{"compound": "tetragonal NiNb", "space_group": "P4/mmm", "method": "LDA", "D(E) averaged from about 0.4 eV below to about 0.4 eV above EF [states/eV per atom]": 0.906}
{"compound": "monoclinic NiCoSi₂", "space_group": "P2₁/m", "system": "1 + 1 superlattice", "method": "PBEsol", "D(E) averaged from about 0.4 eV below to about 0.4 eV above EF [states/eV per atom]": 0.380}
{"compound": "Ti2ZnO", "space_group": "Cmcm", "method": "r2SCAN", "D(E) averaged from about 0.4 eV below to about 0.4 eV above EF [states/eV per atom]": 0.642}
{"compound": "tetragonal In₂ZnCu₄Mn", "space_group": "P4/mmm", "method": "r2SCAN", "D(E) averaged from about 0.4 eV below to about 0.4 eV above EF [states/eV per atom]": 0.305, "spin polarization P close to the Fermi level [%]": -21.96, "largest on-site spin moment [μ_B]": 3.892}
{"compound": "Fe2InS2", "space_group": "I4/mmm", "method": "MS-PBEl", "D(E) averaged from about 0.4 eV below to about 0.4 eV above EF [states/eV per atom]": 0.478}
{"compound": "rhombohedral NbTa", "space_group": "R3̄m", "method": "r²SCAN-L", "D(E) averaged from about 0.4 eV below to about 0.4 eV above EF [states/eV per atom]": 0.958}
{"compound": "hexagonal InTlSb₄", "space_group": "P6/mmm", "system": "2 + 2 superlattice", "method": "r2SCAN", "D(E) averaged from about 0.4 eV below to about 0.4 eV above EF [states/eV per atom]": 0.502}
{"compound": "Hf3Zr3FeSe2", "space_group": "P31m", "system": "2 + 2 superlattice", "method": "rVV10", "D(E) averaged from about 0.4 eV below to about 0.4 eV above EF [states/eV per atom]": 0.743}
{"compound": "trigonal Cu₂Sc₃", "space_group": "P3̄m1", "method": "OFR2", "D(E) averaged from about 0.4 eV below to about 0.4 eV above EF [states/eV per atom]": 0.953}
{"compound": "In2S", "space_group": "R-3m", "method": "HISS", "D(E) averaged from about 0.4 eV below to about 0.4 eV above EF [states/eV per atom]": 0.285}
{"compound": "orthorhombic Cu₂LaCaSi₄", "space_group": "Amm2", "method": "PBEsol", "D(E) averaged from about 0.4 eV below to about 0.4 eV above EF [states/eV per atom]": 0.314}
{"compound": "tetragonal dinickel boride (Ni₂B)", "space_group": "I4/mcm", "method": "LDA", "D(E) averaged from about 0.4 eV below to about 0.4 eV above EF [states/eV per atom]": 0.639}
{"compound": "rocksalt zinc(II) sulfide", "method": "LDA", "D(E) averaged from about 0.4 eV below to about 0.4 eV above EF [states/eV per atom]": 0.301}
{"compound": "trigonal Pt₂NbTaSe₆Te₂", "space_group": "P3m1", "system": "2 + 2 superlattice", "method": "HISS", "D(E) averaged from about 0.4 eV below to about 0.4 eV above EF [states/eV per atom]": 0.273}
{"compound": "MgSnSe2", "space_group": "P4/mmm", "system": "1 + 1 superlattice", "method": "EV93", "D(E) averaged from about 0.4 eV below to about 0.4 eV above EF [states/eV per atom]": 0.094}
{"compound": "Co3Ni3Pt2", "space_group": "Pmmm", "system": "1 + 1 superlattice", "method": "HSE06", "D(E) averaged from about 0.4 eV below to about 0.4 eV above EF [states/eV per atom]": 0.343, "spin polarization P close to the Fermi level [%]": -46.02, "largest on-site spin moment [μ_B]": 2.322}
{"compound": "MnCoRu4Sb2", "space_group": "P4/mmm", "system": "2 + 2 superlattice", "method": "PBEsol", "remark": "not the ground state", "D(E) averaged from about 0.4 eV below to about 0.4 eV above EF [states/eV per atom]": 1.020, "spin polarization P close to the Fermi level [%]": -7.20, "largest on-site spin moment [μ_B]": 3.300}
{"compound": "tetragonal PtNiFeV", "space_group": "P4/mmm", "system": "1 + 1 superlattice", "method": "PBEsol", "remark": "doubtful", "D(E) averaged from about 0.4 eV below to about 0.4 eV above EF [states/eV per atom]": 0.860, "spin polarization P close to the Fermi level [%]": -64.34, "largest on-site spin moment [μ_B]": 2.115, "MAE per atom (> 0 for easy axis) [meV atom⁻¹]": -0.055, "magnetocrystalline anisotropy constant K (K > 0 for an easy axis) [MJ/m³]": -0.720, "orbital magnetic moment μL of the most magnetic species [μ_B]": 0.059}
{"compound": "rhombohedral CoSr₂Ge", "space_group": "R3m", "method": "r2SCAN", "D(E) averaged from about 0.4 eV below to about 0.4 eV above EF [states/eV per atom]": 1.008}
{"compound": "tetragonal In₂AsP", "space_group": "P4/mmm", "system": "1 + 1 superlattice", "method": "LDA+SOC", "D(E) averaged from about 0.4 eV below to about 0.4 eV above EF [states/eV per atom]": 0.522}
{"compound": "YNi2Sb", "space_group": "P63/mmc", "method": "SCAN", "D(E) averaged from about 0.4 eV below to about 0.4 eV above EF [states/eV per atom]": 0.603}
{"compound": "orthorhombic VNbC₂", "space_group": "Pmmn", "system": "4 + 4 superlattice", "method": "rMS-RPBEl", "D(E) averaged from about 0.4 eV below to about 0.4 eV above EF [states/eV per atom]": 0.497}
{"compound": "Sb3Te2", "space_group": "R-3m", "method": "SCAN+rVV10", "D(E) averaged from about 0.4 eV below to about 0.4 eV above EF [states/eV per atom]": 0.502}
{"compound": "tetragonal Pd₂LaSbP", "space_group": "P4/nmm", "method": "r²SCAN+SOC", "D(E) averaged from about 0.4 eV below to about 0.4 eV above EF [states/eV per atom]": 0.368}